When tetragonal (P42/nmc) ZrO2 with Er on 6.25% of the cation sites and compensating vacancies on 1.56% of the O sites (clamped to the polar phase's (001) plane at 0% biaxial strain, in its own lowest orientation, one quasi-random Zr30Er2O63 cell) is calculated with HSE06 on r²SCAN+rVV10 geometries (remark: not checked against measurements; 4f levels left out), the theoretical VBM–CBM gap (counting any defect levels) is 5.58 eV.

We ran DD-PBE0 on r²SCAN+rVV10 geometries on La/Al co-doped SrTiO3 perovskite (1 La replacing Sr and 1 Al replacing Ti per 8 f.u.) (one quasi-random cell, stress-free, space group P1) (remark: not checked against measurements) and found that its theoretical VBM–CBM gap is 3.43 eV.

When perovskite-structured SrTiO3 with 1 vacancy on the Sr sublattice and 1 on the O sublattice per 4 f.u. (lowest arrangement found, stress-free, space group P1) is calculated with r²SCAN+rVV10 (remark: not checked against measurements), the theoretical VBM–CBM gap is 2.53 eV.

When lutetium and tantalum co-doped tetragonal-phase HfO2 (P42/nmc), at 6.25% and 6.25% of cation sites, respectively (stress-free, one quasi-random Hf28Lu2Ta2O64 cell) is calculated with LDA (remark: not checked against measurements; the tetragonal cell is distorted, and is tetragonal only on average), the theoretical VBM–CBM gap (counting any defect levels) is 3.60 eV.

When tetragonal (P42/nmc) Hf0.5Zr0.5O2:Ba with Ba at a cation-site fraction of 3.12% and compensating V_O at an O-site fraction of 1.56% (clamped to the polar phase's (111) plane at -2% biaxial strain, in its own lowest orientation, one quasi-random Zr16Hf15BaO63 cell) is calculated with HSE06 on r²SCAN+rVV10 geometries (remark: not checked against measurements; the tetragonal cell is distorted, and is tetragonal only on average), the theoretical VBM–CBM gap (counting any defect levels) is 5.63 eV.

We ran HSE06 on r²SCAN+rVV10 geometries on tetragonal (P42/nmc) HfO2:La with La at a cation-site fraction of 12.5% and compensating V_O at an O-site fraction of 3.12% (stress-free, one quasi-random Hf28La4O62 cell) (remark: not checked against measurements; the tetragonal cell is distorted, and is tetragonal only on average; nearer to cubic than to tetragonal) and found that its theoretical VBM–CBM gap (counting any defect levels) is 5.59 eV.

When wurtzite GaN:Mg (6.25% of cation sites) with compensating N vacancies (2.08% of N sites) (stress-free, one quasi-random Ga45Mg3N47 cell) is calculated with HSE06 on r²SCAN+rVV10 geometries (remark: this method missed its lab check), the theoretical VBM–CBM gap (counting any defect levels) is 1.86 eV.

We ran HSE06 on r²SCAN+rVV10 geometries on wurtzite ZnO containing 8.33 at.% beryllium relative to total cations (stress-free, one quasi-random Zn44Be4O48 cell) (remark: this method missed its lab check) and found that its theoretical VBM–CBM gap (counting any defect levels) is 2.81 eV.

When B-doped monoclinic ZrO2 (P21/c) with B on 12.5% of cation sites and charge-compensating vacancies on 3.12% of O sites (stress-free, one quasi-random Zr28B4O62 cell) is calculated with HSE06 (remark: not checked against measurements), the theoretical VBM–CBM gap (counting any defect levels) is 5.38 eV.

When ilmenite BaTiO3 (stress-free, space group R-3) is calculated with HSE06 on r²SCAN+rVV10 geometries (remark: not checked against measurements; the ilmenite-type cell's phonons weren't tested), the theoretical VBM–CBM gap is 5.28 eV.

When tetragonal (P42/nmc) HfO2:Gd with Gd at a cation-site fraction of 12.5% and compensating V_O at an O-site fraction of 3.12% (stress-free, one quasi-random Hf28Gd4O62 cell) is calculated with HSE06 on r²SCAN+rVV10 geometries (remark: not checked against measurements; the tetragonal cell is distorted, and is tetragonal only on average; 4f levels left out), the theoretical VBM–CBM gap (counting any defect levels) is 5.96 eV.

We ran HSE06 on r²SCAN+rVV10 geometries on zinc blende Al0.67Sc0.33N co-doped with 4.17% Ca and 4.17% Si on the cation sites (stress-free, one quasi-random Al28Sc16Si2Ca2N48 cell) (remark: this method missed its lab check) and found that its theoretical VBM–CBM gap (counting any defect levels) is 3.52 eV.

When monoclinic (P21/c) HfO2 with Y on 12.5% of the cation sites and compensating vacancies on 3.12% of the O sites, with the dopants clustered on neighbouring sites (stress-free, Hf28Y4O62 cell) is calculated with r2SCAN (remark: not checked against measurements), the theoretical VBM–CBM gap (counting any defect levels) is 4.20 eV.

We ran HSE06 on r²SCAN+rVV10 geometries on anatase-phase TiO2 with 2 Dy substituted for Ti and 1 O atom removed in a cell of 12 formula units (lowest arrangement found, stress-free, space group P1) (remark: not checked against measurements; the anatase cell is partly reconstructed; 4f levels left out) and found that its theoretical VBM–CBM gap is 4.23 eV.

We ran LDA on wurtzite GaN with 16.7% Zn and 8.33% Nb on the cation sublattice (stress-free, one quasi-random Ga36Zn8Nb4N48 cell) (remark: the same calculation in HSE06 missed its lab check) and found that its theoretical VBM–CBM gap (counting any defect levels) is 1.10 eV.

We ran HSE06 on r²SCAN+rVV10 geometries on Hf0.5Zr0.5O2 (polar orthorhombic, Pca2_1) co-doped with Y on 6.25% and Sc on 6.25% of cation sites, with charge-compensating vacancies on 3.12% of the O sublattice (stress-free, one quasi-random Hf14Zr14Y2Sc2O62 cell) (remark: not checked against measurements; the polar phase is strongly distorted) and found that its theoretical VBM–CBM gap (counting any defect levels) is 5.46 eV.